Si(111) with one H bonded to every outermost Si atom, etch step (*Si)SiH3 → *SiH + SiH2(g) (SiH2 leaving), 1.15 nm² surface cell | r²SCAN+rVV10 (remark: a structure isn't fully relaxed) | new Si–H bond length in the product 1.50 Å
hydroxylated wurtzite ZnO(0001), with 5.6 bridging OH per nm², C atom (in C2H5O3Zn; bonded to 2 H, O and C) of the adsorbed product of the step O-ZnEt* + O3 → O-Zn(CH2CH2-OOOH)* (earlier: ZnEt2 binds at O-H and loses Et as C2H6), coverage 0.92 per nm² | r²SCAN+rVV10 (remark: the slab has an unscreened polarization field; the product may have lower forms) | interatomic distance between bonded C and H atoms 1.09 Å | interatomic distance between bonded C and O atoms 1.46 Å | internuclear distance of the carbon-carbon bond 1.51 Å | height above the topmost non-hydrogen atom of the adsorbate-free surface 2.7 Å
model structure 2 for the SiO2-on-Si(001) system, Si atom (bonded to 2 O at 1.58 to 1.59 Å, 1 H at 1.67 Å and 1 Si at 2.34 Å; bonded to the added H; 1.1 Å into the Si from the interface) at a regular Si-Si bond with added H (charge +1; 1.9 Å into the Si from the interface) in a stack | r²SCAN ΔSCF on HSE06 geometries (remark: atoms' shifts narrowly missed their lab check; one small model of the interface; the frozen core made Si's shifts 12% too large in test molecules) | defect-induced shift in the Si 2p binding energy of the same atom 1.07 eV
ZrO2 (space group P42/nmc), interstitial Li, with the pure elements as reservoirs | r²SCAN with HSE06 band edges (remark: a lower state may be missing; not checked against measurements) | formation energy (EF = Eg/2) -0.92 eV | q minimizing the formation energy E_f(q) at EF = Eg/2 above the VBM 1 e
a 6-atom Cu cluster on α-cristobalite SiO2(101) with 4.9 single silanols per nm², lowest flat-lying form | r²SCAN+rVV10 (remark: the flat form isn't level) | closest Cu···Cu contact within the cluster 2.29 Å | shortest bond length to surface O 2.03 Å | overall charge state of the cluster from Bader charge analysis 0.12 e | Σm_Hirshfeld over the cluster atoms (spin only) 0.0 Bohr magnetons | E_adh, frozen free-cluster reference (positive = bound) 2.03 eV
amorphous In-Ga-Zn oxide (In:Ga:Zn = 1:3:2), Zn atom (neighbours O at 1.89, 1.89 and 1.93 Å; H at 1.86 Å; nearest metal Zn at 2.86 Å; 1.86 Å from the defect) at interstitial H (charge 0; as H on metal; nearest metals Zn at 1.7 Å, Zn at 1.9 Å, Zn at 2.7 Å, In at 2.8 Å and Zn at 2.8 Å) | HSE06 on r²SCAN geometries (remark: a learned potential made the glass; this form is never the stable one in HSE06) | l = 0 component of the spin population in the atom's PAW augmentation sphere -0.009 electrons | α minus β p-electron population in the atom's PAW sphere 0.007 electrons | d component of the site-projected spin magnetisation (PAW sphere) 0.036 electrons
Rh (space group Fm-3m, cubic), Cu_Rh at the 1/2⟨110⟩ edge dislocation, b = 1/2⟨110⟩, ξ ∥ ⟨112⟩, (111) glide plane, defect repeated periodically every 9.3 Å along the line | GGA-PBEsol (remark: the same calculation in r2SCAN missed its lab check in other metals) | dislocation binding energy Eb (Eb > 0 means attraction) 0.38 eV
the gas-phase dissociative ionization e⁻ + MoMeF2 → MoMeF⁺ + F + 2 e⁻ | B2GP-PLYP-D3(BJ)//ωB97X-D3(BJ) (remark: not checked against measurements) | thermodynamic threshold (T = 0 K) 13.46 eV
splitting of COOH* into CO* + OH* on the mixed aluminum/cobalt-terminated CoAl(110) surface | optB88-vdW//rev-vdW-DF2 (remark: not checked against measurements) | ΔE of reaction with adsorbates at infinite separation -1.35 eV
InGaZnO4 in a low-density amorphous state at 5.53 g/cm³, Ga atom (bonded to 4 O; 3.08 Å from the defect) at interstitial H (charge -1; as H on metal; nearest metals Zn at 1.7 Å, Ga at 1.8 Å, Zn at 2.2 Å, Ga at 2.9 Å and Ga at 3.1 Å) | r²SCAN (remark: such values missed their lab check; a learned potential made the glass; usually not the lowest form at this charge) | ⁷¹Ga quadrupolar coupling constant C_Q 18.3 MHz | EFG tensor asymmetry 0.40
gaseous PtOCl, name: chlorooxoplatinum | ωB97M-V//ωB97X-D3(BJ) (remark: a ground state's spin is unsure; spin-contaminated) | ΔE_relax (cation, neutral geometry → cation geometry) -0.14 eV | energy change of the anion on relaxation from the neutral geometry -0.56 eV
alpha-Al2O3, Al-site Na (Na_Al), charge -2, atom: Al with 6 O at 1.89 to 1.93 Å, 2.7 Å from the defect | HSE06 ΔSCF on r²SCAN geometries (remark: such values missed their lab check, which had only other elements) | Al 2p core-electron binding energy shift (ΔCEBE) relative to the pristine lattice -1.14 eV
TaCl3(NH2) + Cl channel of gas-phase TaCl4(NH2) dissociation | r²SCAN-D4//ωB97X-D3(BJ) (remark: not checked against measurements) | bond strength (BDE, 0 K) 4.06 eV
amorphous gallium zinc oxide with an atomic Ga:Zn ratio of 1:2, Zn atom (bonded to 4 O at 1.93 to 2.01 Å), pristine, quenched model 1 | r²SCAN with semicore states (remark: such values missed their lab check; a learned potential made the glass) | nuclear quadrupole coupling constant C_Q of ⁶⁷Zn 24.7 MHz
interstitial H in amorphous In-Ga oxide (In:Ga = 1:1), mean over sites | DD-PBE0 (remark: a learned potential made the glass; not checked against measurements; some of its traps are shallow in r2SCAN, and may ionise in a larger cell) | E_CBM - E(+/-) -0.36 eV | thermodynamic transition level ε(+1/-1) measured downwards from the CBM, after any downhill hop in each charge state -0.36 eV
bare (100) face of TiN, N atom (in C9H17HfN2; bonded to 2 C and Hf, and to Ti of the surface; one of 2 alike) of the adsorbed product of the step HfCp(NMe2)3 → Hf(C5H5)(NMe2)2* + NMe2*, surface coverage 0.86 nm⁻² | r²SCAN ΔSCF on r²SCAN+rVV10 geometries (remark: not checked against measurements; the program warned about the relaxation's electronic state; the product may have lower forms; the hole is probably overscreened in this small cell) | N 1s core-level shift relative to N bonded to 2 C and Hf in gas-phase HfCp(NMe2)3, with the work function of the adsorbate-free surface added -1.03 eV | final-state (screening) part of the N 1s shift (relative to N bonded to 2 C and Hf in gaseous HfCp(NMe2)3, after adding the adsorbate-free surface's work function) -1.96 eV